DLPNO-CCSD(T)/CBS//B3LYP-D4 plus ωB97M-V/SMD solvation predicts that the breaking of the silicon–oxygen bond of Si(OH)F2-OSiH3, a cluster mimicking SiO2, by the F⁻ anion with the NH4⁺ cation in water (3 further explicit waters, etchant at 1 mol/L, its parts already together, associative path) (remark: this method missed its lab check) has a Gibbs energy of the reactant complex relative to the separated reactants (25 °C) of 15.0 kJ/mol, a Gibbs energy of the first transition state relative to the separated reactants (Si-F forms, 25 °C) of 21.7 kJ/mol, a Gibbs energy of the first intermediate relative to the separated reactants (adduct, 25 °C) of -7.4 kJ/mol, a Gibbs energy of the second transition state relative to the separated reactants (Si-O forms, 25 °C) of 23.1 kJ/mol, a Gibbs energy of the second intermediate relative to the separated reactants (adduct, 25 °C) of 20.0 kJ/mol and a Gibbs energy of the third transition state relative to the separated reactants (3 H transfers, 25 °C) of 66.1 kJ/mol.

DLPNO-CCSD(T)/CBS//B3LYP-D4 plus ωB97M-V/SMD solvation gives HF2⁻-induced Si–Si cleavage of SiH2(OH)-SiH2OH in water (cluster model for Si) (3 further explicit waters, etchant at 1 mol/L, associative path) (remark: this method missed its lab check) a Gibbs energy of the reactant complex relative to the separated reactants (25 °C) of 15.5 kJ/mol, a Gibbs energy of the first transition state relative to the separated reactants (Si-F forms and 2 H transfers, 25 °C) of 57.9 kJ/mol, a Gibbs energy of the first intermediate relative to the separated reactants (adduct, 25 °C) of 30.7 kJ/mol, a Gibbs energy of the second transition state relative to the separated reactants (Si-Si breaks, 25 °C) of 79.9 kJ/mol, a Gibbs energy of the second intermediate relative to the separated reactants (with the bond broken and a new group on the center, 25 °C) of 60.9 kJ/mol and a Gibbs energy of the product complex relative to the separated reactants (25 °C) of -128.4 kJ/mol.

r2SCAN-D4/SMD//B3LYP-D4 predicts that the aqueous cleavage of the Ga-O bond of Ga(OH)2(H2O)-OZn(OH)(H2O)2 (a cluster model of an oxide of In, Ga, Zn or Sn, such as IGZO or ITO) by H2O2 (keeping its O-O bond) (3 further explicit waters, etchant at 1 mol/L, a path on which the metal first binds the new group) (remark: this method missed its lab check; includes the metal's uptake of water; the metal may hold too few waters; forms with a further bridge, which can be much lower, were left out) has a Gibbs energy of the reactant complex relative to the separated reactants (25 °C) of -13.9 kJ/mol, a Gibbs energy of the first transition state relative to the separated reactants (Ga-O forms and H transfer, 25 °C) of 11.8 kJ/mol, a Gibbs energy of the intermediate relative to the separated reactants (with the bond whole and a new group other than water on the metal, 25 °C) of -6.9 kJ/mol, a Gibbs energy of the second transition state relative to the separated reactants (Ga-O breaks, 25 °C) of 36.8 kJ/mol and a Gibbs energy of the product complex relative to the separated reactants (25 °C) of -2.8 kJ/mol.

ωB97M-V/SMD//B3LYP-D4 predicts that the F⁻-assisted hydrolysis of the Si–Si bond in the silicon cluster model Si(OH)3-SiH3 in aqueous solution (3 further explicit waters, etchant at 1 mol/L, associative path) (remark: this method missed its lab check) has a Gibbs energy of the reactant complex relative to the separated reactants (25 °C) of 8.9 kJ/mol, a Gibbs energy of the first transition state relative to the separated reactants (Si-O forms, 25 °C) of 57.9 kJ/mol, a Gibbs energy of the first intermediate relative to the separated reactants (adduct, 25 °C) of 57.5 kJ/mol, a Gibbs energy of the second transition state relative to the separated reactants (Si-Si breaks and H transfer, 25 °C) of 71.9 kJ/mol, a Gibbs energy of the second intermediate relative to the separated reactants (with the bond broken and a new group on the center, 25 °C) of 38.6 kJ/mol and a Gibbs energy of the third transition state relative to the separated reactants (3 H transfers, 25 °C) of 40.0 kJ/mol.

PBE0-D3(BJ)/SMD//B3LYP-D4 gives Ge-Si bond breaking by F⁻(aq) in SiGe modeled as a Ge(SiH3)F2-SiH3 cluster (3 further explicit waters, etchant at 1 mol/L, associative path) (remark: this method missed its lab check) a Gibbs energy of the reactant complex relative to the separated reactants (25 °C) of 28.3 kJ/mol, a Gibbs energy of the first transition state relative to the separated reactants (Ge-F forms, 25 °C) of 45.7 kJ/mol, a Gibbs energy of the first intermediate relative to the separated reactants (adduct, 25 °C) of 15.4 kJ/mol, a Gibbs energy of the second transition state relative to the separated reactants (Ge-O forms, 25 °C) of 71.1 kJ/mol, a Gibbs energy of the second intermediate relative to the separated reactants (adduct, 25 °C) of 68.0 kJ/mol and a Gibbs energy of the third transition state relative to the separated reactants (Ge-Si breaks, 25 °C) of 136.6 kJ/mol.

PBE0-D3(BJ)/SMD//B3LYP-D4 predicts that the oxidative attack of aqueous HO2⁻ on the In–As bond of the In(OH)2(H2O)–AsH2 cluster model of InAs (3 further explicit waters, etchant at 1 mol/L, multistep oxidation) (remark: this method missed its lab check; includes the metal's uptake of water; the metal may hold too few waters) has a Gibbs energy of the reactant complex relative to the separated reactants (25 °C) of -42.2 kJ/mol, a Gibbs energy of the first transition state relative to the separated reactants (As-O forms and O-O breaks, 25 °C) of 51.5 kJ/mol, a Gibbs energy of the intermediate relative to the separated reactants (with the bond whole and no new group other than water on the metal after the oxidant has split, 25 °C) of -270.6 kJ/mol, a Gibbs energy of the second transition state relative to the separated reactants (In-As breaks, 25 °C) of -259.0 kJ/mol and a Gibbs energy of the product complex relative to the separated reactants (25 °C) of -293.1 kJ/mol.

PBE0-D3(BJ)/SMD//B3LYP-D4 predicts that the splitting of the Si–N linkage of Si(NHSiH3)(OSiH3)(OH)-NHSiH3 (a molecular model of silicon oxynitride) by a molecule of H3PO4 in aqueous media (3 further explicit waters, etchant at 1 mol/L, associative path) (remark: this method missed its lab check) has a Gibbs energy of the reactant complex relative to the separated reactants (25 °C) of 20.6 kJ/mol, a Gibbs energy of the first transition state relative to the separated reactants (Si-O forms, 25 °C) of 44.9 kJ/mol, a Gibbs energy of the intermediate relative to the separated reactants (adduct, 25 °C) of 5.6 kJ/mol, a Gibbs energy of the second transition state relative to the separated reactants (Si-N breaks, 25 °C) of 21.8 kJ/mol and a Gibbs energy of the product complex relative to the separated reactants (25 °C) of -31.6 kJ/mol.

r2SCAN-D4/SMD//B3LYP-D4 gives the aqueous cleavage of the Si-H bond of Si-H at a corner of a ten-atom cage cut from silicon and capped with H, as on a (111) face (a cluster model of silicon) by HF (3 further explicit waters, etchant at 1 mol/L, direct path with no adduct) (remark: this method missed its lab check) a Gibbs energy of the reactant complex relative to the separated reactants (25 °C) of 28.4 kJ/mol, a Gibbs energy of the transition state relative to the separated reactants (Si-F forms, Si-H breaks and 3 H transfers, 25 °C) of 107.4 kJ/mol and a Gibbs energy of the product complex relative to the separated reactants (25 °C) of -18.3 kJ/mol.

ωB97M-V/SMD//B3LYP-D4 predicts that the aqueous SiH2(OH)-Ge(SiH3)3 + OH⁻ reaction (Si–Ge cleavage, SiGe cluster model) (3 further explicit waters, etchant at 1 mol/L, direct path with no adduct) (remark: this method missed its lab check) has a Gibbs energy of the reactant complex relative to the separated reactants (25 °C) of -15.8 kJ/mol, a Gibbs energy of the first transition state relative to the separated reactants (Si-O forms, Si-Ge breaks and H transfer, 25 °C) of 45.6 kJ/mol, a Gibbs energy of the intermediate relative to the separated reactants (with the bond broken and a new group on the center, 25 °C) of -62.3 kJ/mol, a Gibbs energy of the second transition state relative to the separated reactants (H transfer, 25 °C) of -23.8 kJ/mol and a Gibbs energy of the product complex relative to the separated reactants (25 °C) of -81.1 kJ/mol.

ωB97M-V/SMD//B3LYP-D4 predicts that Si–C bond cleavage in the SiC or SiCO cluster model Si(OH)2F-CH2SiH3 by HF2⁻ in aqueous solution (3 further explicit waters, etchant at 1 mol/L, associative path) (remark: this method missed its lab check) has a Gibbs energy of the reactant complex relative to the separated reactants (25 °C) of 11.3 kJ/mol, a Gibbs energy of the first transition state relative to the separated reactants (Si-F forms and H transfer, 25 °C) of 64.2 kJ/mol, a Gibbs energy of the intermediate relative to the separated reactants (adduct, 25 °C) of 22.8 kJ/mol, a Gibbs energy of the second transition state relative to the separated reactants (Si-C breaks and H transfer, 25 °C) of 135.0 kJ/mol and a Gibbs energy of the product complex relative to the separated reactants (25 °C) of -96.1 kJ/mol.

PBE0-D3(BJ)/SMD//B3LYP-D4 gives H3O⁺-promoted acid hydrolysis of the Si-Br bond of the halogen-etched Si model cluster SiH(SiH3)2-Br in water (3 further explicit waters, etchant at 1 mol/L, associative path) (remark: this method missed its lab check; probably too high, as the hydronium must stay beside the bond) a Gibbs energy of the reactant complex relative to the separated reactants (25 °C) of 36.2 kJ/mol, a Gibbs energy of the intermediate relative to the separated reactants (adduct, 25 °C) of 53.9 kJ/mol, a Gibbs energy of the second transition state relative to the separated reactants (Si-Br breaks and H transfer, 25 °C) of 56.9 kJ/mol and a Gibbs energy of the product complex relative to the separated reactants (25 °C) of 48.9 kJ/mol.

PBE0-D3(BJ)/SMD//B3LYP-D4 predicts that the cleavage of the Ge–Ge bond in the Ge cluster model GeH(GeH3)(OH)-GeH3 by aqueous OH⁻ (3 further explicit waters, etchant at 1 mol/L, associative path) (remark: this method missed its lab check) has a Gibbs energy of the reactant complex relative to the separated reactants (25 °C) of 11.8 kJ/mol, a Gibbs energy of the first transition state relative to the separated reactants (Ge-O forms and H transfer, 25 °C) of 43.3 kJ/mol, a Gibbs energy of the first intermediate relative to the separated reactants (adduct, 25 °C) of 38.9 kJ/mol, a Gibbs energy of the second transition state relative to the separated reactants (Ge-Ge breaks, 25 °C) of 74.3 kJ/mol, a Gibbs energy of the second intermediate relative to the separated reactants (with the bond broken and a new group on the center, 25 °C) of 61.1 kJ/mol and a Gibbs energy of the third transition state relative to the separated reactants (H transfer, 25 °C) of 76.5 kJ/mol.

ωB97M-V/C-PCM//B3LYP-D4 predicts that the aqueous cleavage of the Si-H bond of Si(SiH3)(NH2)(OH)-H (a cluster model of silicon with nitrogen) by HF (3 further explicit waters, etchant at 1 mol/L, associative path) (remark: this method missed its lab check) has a Gibbs energy of the reactant complex relative to the separated reactants (25 °C) of 11.9 kJ/mol, a Gibbs energy of the first transition state relative to the separated reactants (Si-F forms and Si-O forms, 25 °C) of 48.8 kJ/mol, a Gibbs energy of the intermediate relative to the separated reactants (adduct, 25 °C) of 4.7 kJ/mol, a Gibbs energy of the second transition state relative to the separated reactants (Si-H breaks and 3 H transfers, 25 °C) of 65.3 kJ/mol and a Gibbs energy of the product complex relative to the separated reactants (25 °C) of -122.7 kJ/mol.

LC-ωPBE-D3(BJ)/SMD//B3LYP-D4 predicts that the wet-etch reaction in which aqueous F⁻ breaks the Si-Si bond of silicon modeled as a Si(OH)3-SiH2OH cluster (3 further explicit waters, etchant at 1 mol/L, associative path) (remark: this method missed its lab check) has a Gibbs energy of the reactant complex relative to the separated reactants (25 °C) of 14.0 kJ/mol, a Gibbs energy of the first transition state relative to the separated reactants (Si-F forms, 25 °C) of 42.6 kJ/mol, a Gibbs energy of the first intermediate relative to the separated reactants (adduct, 25 °C) of 30.7 kJ/mol, a Gibbs energy of the second transition state relative to the separated reactants (Si-Si breaks, 25 °C) of 81.5 kJ/mol, a Gibbs energy of the second intermediate relative to the separated reactants (with the bond broken and a new group on the center, 25 °C) of 56.9 kJ/mol and a Gibbs energy of the third transition state relative to the separated reactants (H transfer, 25 °C) of 57.5 kJ/mol.

ωB97M-V/C-PCM//B3LYP-D4 gives the aqueous reaction of the OH⁻ ion with ZrF3-NHZr(OH)3 (a model cluster for the oxidised surface of zirconium nitride) that breaks the Zr–N bond (3 further explicit waters, etchant at 1 mol/L, hydrolysis) (remark: this method missed its lab check; includes the metal's uptake of water; the metal may hold too few waters; forms with a further bridge, which can be much lower, were left out) a Gibbs energy of the reactant complex relative to the separated reactants (25 °C) of -238.9 kJ/mol, a Gibbs energy of the transition state relative to the separated reactants (Zr-N breaks, 25 °C) of -193.8 kJ/mol and a Gibbs energy of the product complex relative to the separated reactants (25 °C) of -298.7 kJ/mol.

r2SCAN-D4/SMD//B3LYP-D4 gives the aqueous cleavage of the Si-O bond of Si(OH)2-O in the ring Si(OH)2O(SiH2O)4 (a cluster model of SiO2) by acid hydrolysis with H3O⁺ (3 further explicit waters, etchant at 1 mol/L, associative path) (remark: this method missed its lab check; probably too high, as the hydronium must stay beside the bond) a Gibbs energy of the reactant complex relative to the separated reactants (25 °C) of 23.3 kJ/mol, a Gibbs energy of the first transition state relative to the separated reactants (Si-O forms, 25 °C) of 72.5 kJ/mol, a Gibbs energy of the first intermediate relative to the separated reactants (adduct, 25 °C) of 72.7 kJ/mol, a Gibbs energy of the second transition state relative to the separated reactants (H transfer, 25 °C) of 82.3 kJ/mol, a Gibbs energy of the second intermediate relative to the separated reactants (adduct, 25 °C) of 81.7 kJ/mol and a Gibbs energy of the third transition state relative to the separated reactants (Si-O breaks and 2 H transfers, 25 °C) of 80.4 kJ/mol.

LC-ωPBE-D3(BJ)/SMD//B3LYP-D4 predicts that aqueous Ge-H scission on germanium (Ge(GeH3)F2-H cluster) with F⁻ as the etching species (3 further explicit waters, etchant at 1 mol/L, associative path) (remark: this method missed its lab check) has a Gibbs energy of the reactant complex relative to the separated reactants (25 °C) of 36.6 kJ/mol, a Gibbs energy of the first intermediate relative to the separated reactants (adduct, 25 °C) of 11.3 kJ/mol, a Gibbs energy of the second transition state relative to the separated reactants (Ge-O forms, 25 °C) of 75.0 kJ/mol, a Gibbs energy of the second intermediate relative to the separated reactants (adduct, 25 °C) of 70.6 kJ/mol, a Gibbs energy of the third transition state relative to the separated reactants (Ge-H breaks and 3 H transfers, 25 °C) of 148.5 kJ/mol and a Gibbs energy of the product complex relative to the separated reactants (25 °C) of -14.3 kJ/mol.

ωB97M-V/SMD//B3LYP-D4 predicts that the aqueous cleavage of the Ta-O bond of TaO(OH)2-OTaO(OH)2 (a cluster model of Ta2O5) by HF (3 further explicit waters, etchant at 1 mol/L, a path on which the metal first binds the new group) (remark: this method missed its lab check; includes the metal's uptake of water; the metal may hold too few waters; forms with a further bridge, which can be much lower, were left out) has a Gibbs energy of the reactant complex relative to the separated reactants (25 °C) of -42.0 kJ/mol, a Gibbs energy of the first transition state relative to the separated reactants (Ta-F forms, 25 °C) of -23.1 kJ/mol, a Gibbs energy of the first intermediate relative to the separated reactants (with the bond whole and a new group other than water on the metal, 25 °C) of -131.5 kJ/mol, a Gibbs energy of the second transition state relative to the separated reactants (2 H transfers, 25 °C) of -56.1 kJ/mol, a Gibbs energy of the second intermediate relative to the separated reactants (with the bond whole and a new group other than water on the metal, 25 °C) of -105.0 kJ/mol and a Gibbs energy of the third transition state relative to the separated reactants (Ta-O breaks, 25 °C) of -37.4 kJ/mol.

ωB97M-V/C-PCM//B3LYP-D4 predicts that the H3PO4-aided B-O hydrolysis step in the aqueous etching of borosilicate glass (cluster model BF2-OSi(OH)3) (3 further explicit waters, etchant at 1 mol/L, associative path) (remark: this method missed its lab check) has a Gibbs energy of the reactant complex relative to the separated reactants (25 °C) of 13.9 kJ/mol, a Gibbs energy of the first intermediate relative to the separated reactants (adduct, 25 °C) of -6.2 kJ/mol, a Gibbs energy of the second intermediate relative to the separated reactants (adduct, 25 °C) of -6.3 kJ/mol, a Gibbs energy of the third transition state relative to the separated reactants (B-O breaks, 25 °C) of 13.3 kJ/mol and a Gibbs energy of the product complex relative to the separated reactants (25 °C) of -15.1 kJ/mol.

ωB97M-V/C-PCM//B3LYP-D4 gives the aqueous cleavage of the Hf-N bond of Hf(NH2)3-NHHf(NH2)3 (a cluster model of a nitrogen-rich nitride of Hf) by HF with H3O⁺ (3 further explicit waters, etchant at 1 mol/L, its parts already together, a path on which the metal first binds the new group) (remark: this method missed its lab check; includes the metal's uptake of water; the metal may hold too few waters; forms with a further bridge, which can be much lower, were left out) a Gibbs energy of the reactant complex relative to the separated reactants (25 °C) of -590.6 kJ/mol, a Gibbs energy of the first transition state relative to the separated reactants (Hf-F forms, 25 °C) of -578.1 kJ/mol, a Gibbs energy of the intermediate relative to the separated reactants (with the bond whole and a new group other than water on the metal, 25 °C) of -662.8 kJ/mol, a Gibbs energy of the second transition state relative to the separated reactants (Hf-N breaks, 25 °C) of -625.0 kJ/mol and a Gibbs energy of the product complex relative to the separated reactants (25 °C) of -646.4 kJ/mol.

DLPNO-CCSD(T)/CBS//B3LYP-D4 plus ωB97M-V/SMD solvation gives Si nitride Si-N scission by HF (Si(OH)3-N(SiH3)2 cluster, aqueous phase) (3 further explicit waters, etchant at 1 mol/L, associative path) (remark: this method missed its lab check) a Gibbs energy of the reactant complex relative to the separated reactants (25 °C) of 23.3 kJ/mol, a Gibbs energy of the first transition state relative to the separated reactants (Si-F forms and 2 H transfers, 25 °C) of 74.9 kJ/mol, a Gibbs energy of the first intermediate relative to the separated reactants (adduct, 25 °C) of 49.8 kJ/mol, a Gibbs energy of the second transition state relative to the separated reactants (H transfer, 25 °C) of 71.9 kJ/mol, a Gibbs energy of the second intermediate relative to the separated reactants (adduct, 25 °C) of 19.2 kJ/mol and a Gibbs energy of the third transition state relative to the separated reactants (Si-N breaks, 25 °C) of 20.2 kJ/mol.

ωB97M-V/SMD//B3LYP-D4 predicts that In-N bond breaking by H2O in the water-solvated InCl2(H2O)-NH2 cluster model of InN (3 further explicit waters, in pure water, hydrolysis) (remark: this method missed its lab check; includes the metal's uptake of water; the metal may hold too few waters) has a Gibbs energy of the reactant complex relative to the separated reactants (25 °C) of -11.1 kJ/mol, a Gibbs energy of the transition state relative to the separated reactants (In-N breaks, 25 °C) of 41.8 kJ/mol and a Gibbs energy of the product complex relative to the separated reactants (25 °C) of 10.8 kJ/mol.

r2SCAN-D4/SMD//B3LYP-D4 predicts that the attack of HF on Si(OH)3-OTi(OH)3 (a cluster representing titanium silicate) that breaks the Si–O bond in water (3 further explicit waters, etchant at 1 mol/L, associative path) (remark: this method missed its lab check; includes the metal's uptake of water; the metal may hold too few waters; forms with a further bridge, which can be much lower, were left out) has a Gibbs energy of the reactant complex relative to the separated reactants (25 °C) of 1.0 kJ/mol, a Gibbs energy of the first transition state relative to the separated reactants (Si-F forms, 25 °C) of 39.9 kJ/mol, a Gibbs energy of the first intermediate relative to the separated reactants (adduct, 25 °C) of 15.9 kJ/mol, a Gibbs energy of the second transition state relative to the separated reactants (H transfer, 25 °C) of 31.4 kJ/mol, a Gibbs energy of the second intermediate relative to the separated reactants (adduct, 25 °C) of 31.9 kJ/mol and a Gibbs energy of the third transition state relative to the separated reactants (Si-O breaks, 25 °C) of 37.8 kJ/mol.

PBE0-D3(BJ)/SMD//B3LYP-D4 predicts that the aqueous cleavage of the Si-O bond of Si(CH2SiH3)(OH)2-OSiH3 (a cluster model of a low-k film or a silane's monolayer) by HF with H3O⁺ (3 further explicit waters, etchant at 1 mol/L, its parts already together, associative path) (remark: this method missed its lab check) has a Gibbs energy of the reactant complex relative to the separated reactants (25 °C) of 12.7 kJ/mol, a Gibbs energy of the first transition state relative to the separated reactants (Si-F forms and 3 H transfers, 25 °C) of 78.0 kJ/mol, a Gibbs energy of the first intermediate relative to the separated reactants (adduct, 25 °C) of 36.7 kJ/mol, a Gibbs energy of the second intermediate relative to the separated reactants (adduct, 25 °C) of 29.5 kJ/mol, a Gibbs energy of the third transition state relative to the separated reactants (H transfer, 25 °C) of 51.3 kJ/mol and a Gibbs energy of the third intermediate relative to the separated reactants (adduct, 25 °C) of 48.5 kJ/mol.